Computed values

amorphous InGaZnO₄ with a low mass density of 5.53 g cm⁻³, In atom (neighbours O at 2.12, 2.17, 2.19, 2.24, 2.24 and 2.25 Å; nearest metal In at 3.19 Å; 2.73 Å from the defect) at interstitial H (charge +1; as a hydroxyl; nearest metals In at 2.7 Å, In at 2.7 Å, Ga at 2.9 Å, In at 3.6 Å and Ga at 4.0 Å); LAK on r²SCAN geometries (remark: such values missed their lab check, which had only other elements; a learned potential made the glass; the sign means little, as η is near 1); C_Q(¹¹⁵In) -159 MHz; η_Q 0.93
amorphous In-Ga-Zn oxide (In:Ga:Zn = 2:1:1), In atom (bonded to 5 O; 3.33 Å from the defect) at interstitial H (charge -1; as H on metal; nearest metals In at 1.9 Å, In at 2.0 Å, Ga at 3.2 Å, Ga at 3.3 Å and In at 3.3 Å); LAK on r²SCAN geometries (remark: such values missed their lab check, which had only other elements; a learned potential made the glass; usually not the lowest form at this charge); C_Q(¹¹⁵In) -72 MHz
amorphous In-Ga-Zn oxide (In:Ga:Zn = 4:1:1), In atom (bonded to 6 O at 2.07 to 2.38 Å), defect-free, quenched sample 4; HSE06 on r²SCAN geometries (remark: such values missed their lab check, which had only other elements; a learned potential made the glass); C_Q(¹¹⁵In) 259 MHz
amorphous indium gallium zinc oxide with an atomic ratio of In:Ga:Zn = 1:1:4, In atom (bonded to 5 O; to 6 O without the defect; 2.44 Å from the defect) at an O vacancy (charge +2; the missing O was bonded to 1 In and 3 Zn; nearest metals Zn at 2.0 Å, Zn at 2.3 Å, In at 2.4 Å, Zn at 2.6 Å and Zn at 3.3 Å); LAK on r²SCAN geometries (remark: such values missed their lab check, which had only other elements; a learned potential made the glass); C_Q(¹¹⁵In) -382 MHz
amorphous In-Ga oxide (In:Ga = 3:1), In atom (neighbours O at 2.07, 2.11, 2.11, 2.19 and 2.25 Å; nearest metal In at 3.16 Å; 2.31 Å from the defect) at an O vacancy (charge +2; the missing O was bonded to 3 In; nearest metals In at 2.2 Å, In at 2.3 Å, In at 2.3 Å, In at 3.6 Å and In at 3.6 Å); LAK on r²SCAN geometries (remark: such values missed their lab check, which had only other elements; a learned potential made the glass); C_Q(¹¹⁵In) -174 MHz; η_Q 0.68
amorphous indium gallium zinc oxide with an atomic ratio of In:Ga:Zn = 10:1:1, In atom (neighbours O at 2.02, 2.03 and 2.06 Å; H at 1.79 Å; nearest metal Ga at 3.37 Å; 1.79 Å from the defect) at an O vacancy holding one H (charge +1; as H on metal; the missing O was bonded to 3 In; nearest metals In at 1.8 Å, In at 2.2 Å, In at 2.3 Å, In at 3.2 Å and In at 3.6 Å); HSE06 on r²SCAN geometries (remark: such values missed their lab check, which had only other elements; a learned potential made the glass); C_Q(¹¹⁵In) 68 MHz; η_Q 0.45
non-crystalline In-Ga oxide of metal composition In:Ga = 1:1, In atom (bonded to 6 O; 3.06 Å from the defect) at interstitial H (charge -1; as H on metal; nearest metals Ga at 1.5 Å, In at 1.9 Å, In at 3.1 Å, Ga at 3.2 Å and Ga at 3.2 Å); LAK on r²SCAN geometries (remark: such values missed their lab check, which had only other elements; a learned potential made the glass; usually not the lowest form at this charge); C_Q(¹¹⁵In) 290 MHz
amorphous indium gallium zinc oxide with an atomic ratio of In:Ga:Zn = 5:1:6, In atom (bonded to 5 O; 2.72 Å from the defect) at an O vacancy (charge +2; the missing O was bonded to 2 In and 2 Zn; nearest metals Zn at 2.0 Å, Zn at 2.4 Å, In at 2.4 Å, In at 2.7 Å and Zn at 3.0 Å); HSE06 on r²SCAN geometries (remark: such values missed their lab check, which had only other elements; a learned potential made the glass); C_Q(¹¹⁵In) 348 MHz
amorphous indium gallium zinc oxide with an atomic ratio of In:Ga:Zn = 3:1:2, In atom (bonded to 5 O; 3.79 Å from the defect) at an O vacancy (charge +2; the missing O was bonded to 3 In and 1 Zn; nearest metals Zn at 1.9 Å, In at 1.9 Å, In at 2.6 Å, In at 2.9 Å and In at 3.0 Å); r2SCAN meta-GGA (remark: such values missed their lab check, which had only other elements; a learned potential made the glass); C_Q(¹¹⁵In) -313 MHz; η_Q 0.61
amorphous indium gallium zinc oxide with an atomic ratio of In:Ga:Zn = 4:2:3, In atom (bonded to 5 O; 3.83 Å from the defect) at an O vacancy holding one H (charge +1; as H on metal; the missing O was bonded to 3 In; nearest metals In at 2.0 Å, In at 2.5 Å, Zn at 2.8 Å, In at 2.9 Å and In at 3.3 Å); HSE06 on r²SCAN geometries (remark: such values missed their lab check, which had only other elements; a learned potential made the glass); C_Q(¹¹⁵In) 373 MHz
amorphous indium gallium zinc oxide with an atomic ratio of In:Ga:Zn = 2:2:1, In atom (bonded to 5 O; 3.30 Å from the defect) at interstitial H (charge -1; as H on metal; nearest metals Ga at 1.8 Å, In at 1.9 Å, Ga at 2.8 Å, In at 3.1 Å and In at 3.3 Å); LAK on r²SCAN geometries (remark: such values missed their lab check, which had only other elements; a learned potential made the glass; usually not the lowest form at this charge); C_Q(¹¹⁵In) 248 MHz